Simulation summary

Within DFT-r2SCAN, cubic Zr3Al2N [P4132] is found to have a bulk modulus B0 of 149 GPa.

The (120) surface of Tl2SnTe3 [Pnma] was studied in r²SCAN+rVV10 (remark: perhaps lowered by a distortion), where its surface energy equals 0.36 J/m2.

Within DFT-r2SCAN, a (1 3 0)-oriented orthorhombic Pd3Pt2Sb surface [Cmmm] is found to have a surface energy of 1.45 J/m2.

triclinic Mg7HgCd8Te8Se8 [P1] was studied in HSEsol, where its atomic volume equals 30.1 A^3/atom.